Calculated properties

Crystal & Space group & Theory & Magnetic moment per atom [μ_B/atom] \\
\hline
triclinic Be$_{16}$Ge$_8$Si$_8$P$_{31}$N & P1, #1 & r2SCANh & 0.0 \\